| Formula | Symmetry | System | Method | Remark | Surface energy σ [J m-2] |
|---|---|---|---|---|---|
| Be₆CuNi(20-21) slab | No. 187 | without spin polarization | PBE | - | 1.99 |
| RhCa₂Si₃(20-21) slab | No. 191 | - | r2SCAN | - | 1.04 |
| Ga₂PtLi(111) slab | No. 225 | - | PBE | - | 0.77 |
| PtBa(10-11) slab | No. 194 | - | r2SCAN | - | 0.77 |
| WTa₃Li₂O₁₂(021) slab | No. 35 | - | r2SCAN | - | 0.76 |
| WPt | Pmma | (100) surface | PBE | - | 2.40 |
| Y₃CsTe₄(0001) slab | No. 166 | - | PBE | - | 0.27 |
| Re₂VTi(211) slab | No. 225 | - | r²SCAN+rVV10 | - | 3.81 |
| Pb₂TlO₂Cl₃(11-2) slab | No. 12 | - | optB86b-vdW | - | 0.38 |
| SnCs₂O₂(001) slab | No. 62 | - | r²SCAN+rVV10 | - | 0.23 |
| Ag₄Sc(121) slab | No. 87 | - | r²SCAN+rVV10 | - | 1.46 |
| niobium oxytrichloride(110) slab | No. 15 | - | r²SCAN+rVV10 | - | 0.15 |
| Al₃CoO₆(10-14) slab | No. 146 | without spin polarization | r2SCAN | may be polar | 2.57 |
| Mo₂SrN₃(041) slab | No. 65 | - | r²SCAN+rVV10 | - | 0.87 |
| OsGa2 | Fddd | (111) surface | r²SCAN+rVV10 | - | 2.05 |
| LaNiSi | Cmce | (100) surface, no spin | r²SCAN+rVV10 | - | 1.27 |
| Ni₄MgCa(111) slab | No. 216 | alternate slab termination | r2SCAN | - | 1.52 |
| Zr7N8 | Fm-3m | (100) surface | r²SCAN+rVV10 | - | 1.70 |
| Ga₂CuRh(111) slab | No. 67 | - | r2SCAN | - | 1.32 |
| NiAs-type PbPt(21-30) slab | - | - | r²SCAN+rVV10 | - | 1.03 |
| PtBaGe(110) slab | No. 198 | - | r2SCAN | - | 0.84 |
| ZrGeSb(001) slab | No. 129 | - | PBE | - | 0.79 |
| BiNbTa₂(001) slab | No. 123 | - | r²SCAN+rVV10 | - | 0.40 |
| AgPt₂Cs(0001) slab | No. 166 | alternate slab termination | r2SCAN | - | 0.63 |